Computed values

an As vacancy near the interface of Al2O3 on Ga-terminated GaAs(001), 1.7 Å into the GaAs from interface 1, the upper cation-terminated (001) face of GaAs against Al2O3 | HISS (remark: one site in one model; one charge is only metastable; the defect moves or rebonds away from this site; includes a wider rearrangement of the stack; a lower state of another sort isn't counted; the same calculation in HSE06 missed its lab check) | ε(+2/+1) − E$_{VBM}$, GaAs: -0.05 eV